{"formula": "the gas-phase dissociation MnI(CO)3⁺ → Mn(CO)3 + I⁺", "xc": "ωB97M-V//ωB97X-D3(BJ)", "remark": "not checked against measurements; includes a large, rough spin-orbit shift; far from the other functionals", "dissociation energy at 0 K [eV]": 6.46}
{"formula": "ZnH₂⁺ → ZnH⁺ + H (gas phase)", "xc": "ωB97M-V//ωB97X-D3(BJ)", "remark": "not checked against measurements", "dissociation energy at 0 K [eV]": 0.57}